First-principles data

Crystal & Case & Theory & Remark & Result \\
\hline
the reaction SiH3CH3* → CH3* + SiH3* on Si-terminated PtSi(011) (axes b < a < c) precovered with 15.8 Si per nm² & 1.58 nm² cell & RPBE//rev-vdW-DF2 & the search may have missed a lower arrangement of the layer & energy of the transition state relative to the gas-phase reactant 2.13 eV \\
the reaction (CH3)2NNH2* → CH3N(CH2)NH2* + H* on Rh(111) precovered with 1.9 (MeCp) per nm² & 1.57 nm² cell & RPBE//rev-vdW-DF2 & any barrier to entering the layer is left out & energy of the transition state relative to the gas-phase reactant 1.08 eV \\
CH3OH* → CH2OH* + H* on Mo(110) precovered with 7.1 CO/nm² & simulation cell of 1.12 nm² in the surface plane & optB88-vdW//rev-vdW-DF2 & the same calculation in rev-vdW-DF2 missed its lab check on clean surfaces' barriers; any barrier to entering the layer is left out & energy of the transition state relative to the gas-phase reactant -0.41 eV \\
AlCl3* → AlCl2* + Cl* on Ni-precovered Al/Ni-terminated NiAl(110) (22.4 Ni/nm²) & simulation cell of 0.94 nm² in the surface plane & optB88-vdW//rev-vdW-DF2 & the same calculation in rev-vdW-DF2 missed its lab check on clean surfaces' barriers & energy of the transition state relative to the gas-phase reactant -2.46 eV; energy of the transition state less that on the clean surface, both relative to the gas -1.13 eV \\
conversion of surface-bound HCOOH to surface-bound CHOH and one O adatom on Ru(0001) with acac preadsorbed at an areal density of 2.5 nm⁻² & 1.59 nm² cell, acac: acetylacetonate & r2SCAN+rVV10//rev-vdW-DF2 & the same calculation in rev-vdW-DF2 missed its lab check on clean surfaces' barriers; any barrier to entering the layer is left out & energy of the transition state relative to the gas-phase reactant 0.03 eV \\
the reaction SiH3Cl* → SiH2Cl* + H* on Si-terminated TaSi2(10-12) precovered with 15.7 F per nm² & 1.53 nm² cell & r2SCAN+rVV10//rev-vdW-DF2 & the same calculation in rev-vdW-DF2 missed its lab check on clean surfaces' barriers; the layer has a lower arrangement that the search missed; the surface itself rearranges; counts from the reactant's rearranged layer; the top may be too high, as its layer is in a higher form than the reactant's; the search may have missed a lower arrangement of the layer; may include a further rebuilding of the surface; the saddle is mainly another motion than the bond's breaking & energy of the transition state relative to the gas-phase reactant 0.59 eV \\
reaction CH3CHCH2* → CH2CHCH2* + H* on Ni-terminated δ-Ni2Si(100) (axes b < a < c) precovered with 13.4 Si per nm² & simulation cell of 1.05 nm² in the surface plane & rev-vdW-DF2 & this method missed its lab check on clean surfaces' barriers; the barrier may be too high, as the path starts above the reactants' lowest state; the surface itself rearranges & energy of the transition state relative to the gas-phase reactant -0.36 eV; energy of the transition state less that on the clean surface, both relative to the gas 0.34 eV \\
the reaction Al(C2H5)3* → Al(C2H5)2* + C2H5* on Al/Sc-terminated Al3Sc(111) precovered with 6.9 Cl per nm² & 1.16 nm² cell & RPBE//rev-vdW-DF2 & the layer rearranges into a higher form than its reference, and a lower one may exist; any barrier to entering the layer is left out & energy of the transition state relative to the gas-phase reactant 1.84 eV \\